First-principles data

crystal & symmetry & method & volume [Å³ per atom] \\
\hline
Cd3 Mg2 S1 Se5 Zn1 & P3m1 & GGA-PBE & 27 \\
GeSi2O6 & C2 & GGA-PBEsol & 13 \\